With DFT (r2SCAN), we obtain for Na3AgSn2O6 (space group C2/m) a silver electric field gradient (V_zz) of 6.00 ×10²¹ V/m², an asymmetry parameter of the electric field gradient at Ag of 0.07, a tin electric field gradient (V_zz) of 1.85 ×10²¹ V/m² and an asymmetry parameter of the electric field gradient at Sn of 0.71.
With DFT (r2SCAN), we obtain for NbNi₃Pd₂ (space group Cmmm) a niobium electric field gradient (V_zz) of -0.90 ×10²¹ V/m², an asymmetry parameter of the electric field gradient at Nb of 0.62, a magnitude of C_Q(Nb) of 6.96 MHz, a highest zero-field quadrupole resonance frequency of the Nb nuclei of 1.12 MHz, a palladium electric field gradient (V_zz) of -5.00 ×10²¹ V/m² and an asymmetry parameter of the electric field gradient at Pd of 0.09.
With DFT (r2SCAN), we obtain for Ba₂SrBiO₆ (space group R-3) a barium electric field gradient (V_zz) of 6.63 ×10²¹ V/m², an asymmetry parameter of the electric field gradient at Ba of 0.00, a magnitude of C_Q(Ba) of 37.8 MHz, a highest zero-field quadrupole resonance frequency of the Ba nuclei of 18.9 MHz, a strontium electric field gradient (V_zz) of 3.74 ×10²¹ V/m² and an asymmetry parameter of the electric field gradient at Sr of 0.00.
Calculations on ordered Sc₂Mg₀.₅Zn₀.₅ (space group P4/mmm) with DFT (r2SCAN) yield a magnesium electric field gradient (V_zz) of -0.45 ×10²¹ V/m², an asymmetry parameter of the electric field gradient at Mg of 0.00, a magnitude of C_Q(Mg) of 2.14 MHz, a highest zero-field quadrupole resonance frequency of the Mg nuclei of 0.643 MHz, a zinc electric field gradient (V_zz) of -0.98 ×10²¹ V/m² and an asymmetry parameter of the electric field gradient at Zn of 0.00.
Calculations on Sr₂Zn₄In₃Ge (space group P-4m2) with DFT (r2SCAN) yield a strontium electric field gradient (V_zz) of 1.99 ×10²¹ V/m², an asymmetry parameter of the electric field gradient at Sr of 0.68, a magnitude of C_Q(Sr) of 14.6 MHz, a highest zero-field quadrupole resonance frequency of the Sr nuclei of 2.35 MHz, a germanium electric field gradient (V_zz) of -8.70 ×10²¹ V/m² and an asymmetry parameter of the electric field gradient at Ge of 0.00.
With DFT (r2SCAN), we obtain for AgBiZnF₆ (space group P-31c) a silver electric field gradient (V_zz) of 3.23 ×10²¹ V/m², an asymmetry parameter of the electric field gradient at Ag of 0.00, a bismuth electric field gradient (V_zz) of 18.8 ×10²¹ V/m², an asymmetry parameter of the electric field gradient at Bi of 0.00, a magnitude of C_Q(Bi) of 192 MHz and a highest zero-field quadrupole resonance frequency of the Bi nuclei of 32.0 MHz.
Calculations on C₁₂H₆O₂S₂ (space group P2₁/c) with r2SCAN+rVV10 yield an oxygen electric field gradient (V_zz) of 14.3 ×10²¹ V/m², an asymmetry parameter of the electric field gradient at O of 0.33, a magnitude of C_Q(O) of 8.82 MHz, a highest zero-field quadrupole resonance frequency of the O nuclei of 2.59 MHz, a sulfur electric field gradient (V_zz) of 18.8 ×10²¹ V/m² and an asymmetry parameter of the electric field gradient at S of 0.85.
With r2SCAN+rVV10, we obtain for Na₄GaBr₅ (space group C2/m) a gallium electric field gradient (V_zz) of 0.42 ×10²¹ V/m², an asymmetry parameter of the electric field gradient at Ga of 0.60, a magnitude of C_Q(Ga) of 1.76 MHz and a highest zero-field quadrupole resonance frequency of the Ga nuclei of 0.930 MHz.
With DFT (r2SCAN), we obtain for FeNiCu (space group P4/nmm) an iron electric field gradient (V_zz) of 0.67 ×10²¹ V/m², an asymmetry parameter of the electric field gradient at Fe of 0.00, a nickel electric field gradient (V_zz) of 1.11 ×10²¹ V/m², an asymmetry parameter of the electric field gradient at Ni of 0.00, a magnitude of C_Q(Ni) of 4.37 MHz and a highest zero-field quadrupole resonance frequency of the Ni nuclei of 2.18 MHz.
With DFT (r2SCAN), we obtain for YAuSi₂ (space group P2₁/m) an yttrium electric field gradient (V_zz) of 1.14 ×10²¹ V/m² and an asymmetry parameter of the electric field gradient at Y of 0.63.
With r2SCAN+U, we obtain for Rb2FeSbF6 (space group I4/mmm) an antimony electric field gradient (V_zz) of -73.8 ×10²¹ V/m², an asymmetry parameter of the electric field gradient at Sb of 0.01, a magnitude of C_Q(Sb) of 968 MHz and a highest zero-field quadrupole resonance frequency of the Sb nuclei of 291 MHz.
With DFT (r2SCAN), we obtain for monoclinic NaN₃ a sodium electric field gradient (V_zz) of 0.29 ×10²¹ V/m², an asymmetry parameter of the electric field gradient at Na of 0.62, a magnitude of C_Q(Na) of 0.724 MHz and a highest zero-field quadrupole resonance frequency of the Na nuclei of 0.384 MHz.